Calculated properties

Cu2MgSiTe4 (No. 121) by AMSET without the carriers' screening of phonons (r²SCAN's bands fitted to HSE06's, with spin-orbit coupling) -> POP share of the total hole scattering rate at 600 K (pure crystal) 91 %, AMSET p-type PF_best/PF_worst at 600 K and the optimal doping for the best axis 1.1, p-type PF_max (AMSET, best axis, 600 K) 26.2 μW/(cm K²), electrical conductivity σ computed with AMSET for 10¹⁹ cm⁻³ hole doping at 600 K 104 S/cm, hole drift mobility μ computed using AMSET at a carrier density of 10¹⁹ cm⁻³ and 600 K 65 cm2/V·s
GaAlSb$_{2}$ (R3m, No. 160) by AMSET without the carriers' screening of phonons (r²SCAN's bands fitted to HSE06's, with spin-orbit coupling) -> POP share of the total hole scattering rate at 600 K (pure crystal) 80 %, AMSET p-type PF_best/PF_worst at 600 K and the optimal doping for the best axis 1.0, p-type PF_max (AMSET, best axis, 600 K) 42.7 μW/(cm K²), electrical conductivity σ computed with AMSET for 10¹⁹ cm⁻³ hole doping at 600 K 259 S/cm, hole drift mobility μ computed using AMSET at a carrier density of 10¹⁹ cm⁻³ and 600 K 161 cm2/V·s
Hf$_{2}$N$_{2}$S (Immm, No. 71) by AMSET without the carriers' screening of phonons (r²SCAN's bands fitted to HSE06's, with spin-orbit coupling) -> POP share of the total hole scattering rate at 600 K (pure crystal) 99 %, AMSET p-type PF_best/PF_worst at 600 K and the optimal doping for the best axis 167.2, p-type PF_max (AMSET, best axis, 600 K) 9.1 μW/(cm K²), electrical conductivity σ computed with AMSET for 10¹⁹ cm⁻³ hole doping at 600 K 27 S/cm, hole drift mobility μ computed using AMSET at a carrier density of 10¹⁹ cm⁻³ and 600 K 17 cm2/V·s